Q: What does CCSD(T)//ωB97X-D3(BJ) give for the gas-phase dissociative electron attachment e⁻ + AlCl2(NMe2) → AlCl2⁻ + NMe2 (remark: not checked against measurements)?
A: The thermochemical threshold energy at 0 K is 1.73 eV.

Task: estimate the r²SCAN-D4//ωB97X-D3(BJ) result for the gas-phase dissociative electron attachment e⁻ + Ru(allyl)(cod) → Ru(cod) + allyl⁻ (cod: 1,5-cyclooctadiene) (remark: not checked against measurements).
Answer: thermochemical threshold energy at 0 K 2.41 eV

Task: estimate the CCSD(T)//ωB97X-D3(BJ) result for the gas-phase dissociative electron attachment e⁻ + ScCl3(OH2) → ScCl3⁻ + H2O (remark: not checked against measurements).
Answer: thermochemical threshold energy at 0 K -0.44 eV

Q: What does B2GP-PLYP-D3(BJ)//ωB97X-D3(BJ) give for the gas-phase dissociative ionization e⁻ + InH2F → InHF⁺ + H + 2 e⁻ (remark: not checked against measurements)?
A: The thermochemical threshold energy at 0 K is 10.53 eV.

Q: What does B2GP-PLYP-D3(BJ)//ωB97X-D3(BJ) give for the gas-phase dissociative ionization e⁻ + MgH(NMe2) → MgH⁺ + NMe2 + 2 e⁻ (remark: not checked against measurements)?
A: The thermochemical threshold energy at 0 K is 9.90 eV.

Task: estimate the PBE0-D3(BJ)//ωB97X-D3(BJ) result for the reaction Si2H5Cl(g) + e⁻ → Si2H5⁺(g) + Cl(g) + 2e⁻ (parent molecule: chlorodisilane) (remark: not checked against measurements).
Answer: thermochemical threshold energy at 0 K 12.16 eV

Q: What does r²SCAN-D4//ωB97X-D3(BJ) give for dissociative electron capture by gaseous SiHF2 to give SiHF⁻ and atomic fluorine (remark: not checked against measurements)?
A: The thermochemical threshold energy at 0 K is 4.53 eV.

Task: estimate the B2GP-PLYP-D3(BJ)//ωB97X-D3(BJ) result for the gas-phase dissociative electron attachment e⁻ + (CH2SiCl2)2 → C2H3Cl4Si2⁻ (SMILES Cl[Si]1(Cl)[CH][Si](Cl)(Cl)C1) + H (parent molecule: 1,1,3,3-tetrachloro-1,3-disilacyclobutane) (remark: not checked against measurements).
Answer: thermochemical threshold energy at 0 K 0.94 eV

Q: What does ωB97M-V//ωB97X-D3(BJ) give for dissociative electron ionisation of an isolated BH(CO) molecule giving neutral B(CO), H⁺ and 2 outgoing electrons (remark: not checked against measurements)?
A: The thermochemical threshold energy at 0 K is 17.98 eV.

Task: estimate the B2GP-PLYP-D3(BJ)//ωB97X-D3(BJ) result for the gas-phase dissociative ionization e⁻ + GaF3(SMe2) → GaF3⁺ + Me2S + 2 e⁻ (remark: not checked against measurements).
Answer: thermochemical threshold energy at 0 K 15.43 eV

Task: estimate the ωB97M-V//ωB97X-D3(BJ) result for dissociative electron ionisation of an isolated WF5(SH) molecule giving neutral WF4(SH), F⁺ and 2 outgoing electrons (remark: not checked against measurements).
Answer: thermochemical threshold energy at 0 K 21.48 eV

Q: What does PBE0-D3(BJ)//ωB97X-D3(BJ) give for the gas-phase dissociative electron attachment e⁻ + MoCl3(PMe3)2 → MoCl3(PMe3)⁻ + PMe3 (remark: not checked against measurements)?
A: The thermochemical threshold energy at 0 K is -0.51 eV.

Q: What does r²SCAN-D4//ωB97X-D3(BJ) give for the reaction MoCl3Br2(g) + e⁻ → MoCl2Br2⁺(g) + Cl(g) + 2e⁻ (remark: not checked against measurements)?
A: The thermochemical threshold energy at 0 K is 10.45 eV.

Task: estimate the PBE0-D3(BJ)//ωB97X-D3(BJ) result for the gas-phase dissociative electron attachment e⁻ + AlMe(acac) → Al(acac) + CH3⁻ (acac: acetylacetonato) (remark: not checked against measurements).
Answer: thermochemical threshold energy at 0 K 2.07 eV

Q: What does r²SCAN-D4//ωB97X-D3(BJ) give for the gas-phase dissociative ionization e⁻ + Si(CF3)F → SiF⁺ + CF3 + 2 e⁻ (remark: not checked against measurements)?
A: The thermochemical threshold energy at 0 K is 10.33 eV.

Q: What does ωB97M-V//ωB97X-D3(BJ) give for the gas-phase dissociative electron attachment e⁻ + RhCp(N2) → RhCp⁻ + N2 (remark: not checked against measurements; a ground state's spin is unsure)?
A: The thermochemical threshold energy at 0 K is 0.13 eV.

Q: What does ωB97M-V//ωB97X-D3(BJ) give for the gas-phase dissociative electron attachment e⁻ + Si(O)MeF → Si(O)Me⁻ + F (remark: not checked against measurements)?
A: The thermochemical threshold energy at 0 K is 4.51 eV.

Task: estimate the PBE0-D3(BJ)//ωB97X-D3(BJ) result for the gas-phase dissociative ionization e⁻ + Ru(Me-amd)2(CO) → Ru(Me-amd)2⁺ + CO + 2 e⁻ (Me-amd: N,N'-dimethylacetamidinato) (remark: not checked against measurements; a ground state's spin is unsure).
Answer: thermochemical threshold energy at 0 K 7.89 eV

Q: What does ωB97M-V//ωB97X-D3(BJ) give for the gas-phase ion-pair formation e⁻ + 4-ClC6H4NH2 → C6H6N⁺ (SMILES Nc1cc[c]cc1) + Cl⁻ + e⁻ (parent molecule: 4-chloroaniline) (remark: not checked against measurements)?
A: The thermochemical threshold energy at 0 K is 8.21 eV.

Q: What does r²SCAN-D4//ωB97X-D3(BJ) give for the formation of the CO⁺/Cr(CO)4⁻ ion pair in electron collisions with free Cr(CO)5 molecules (remark: not checked against measurements)?
A: The thermochemical threshold energy at 0 K is 13.68 eV.

Task: estimate the r²SCAN-D4//ωB97X-D3(BJ) result for dissociative electron capture by gaseous WF3Cl2 to give WF3Cl⁻ and atomic chlorine (remark: not checked against measurements).
Answer: thermochemical threshold energy at 0 K 1.48 eV

Task: estimate the ωB97M-V//ωB97X-D3(BJ) result for the formation of the H2O⁺/TaF5⁻ ion pair in electron collisions with free TaF5(OH2) molecules (remark: not checked against measurements).
Answer: thermochemical threshold energy at 0 K 12.20 eV

Q: What does r²SCAN-D4//ωB97X-D3(BJ) give for dissociative electron capture by gaseous TiClBr3 to give TiBr3⁻ and atomic chlorine (remark: not checked against measurements)?
A: The thermochemical threshold energy at 0 K is 2.13 eV.

Task: estimate the ωB97M-V//ωB97X-D3(BJ) result for the gas-phase dissociative electron attachment e⁻ + Ir(allyl)(CO)3 → Ir(CO)3⁻ + allyl (remark: not checked against measurements).
Answer: thermochemical threshold energy at 0 K 0.47 eV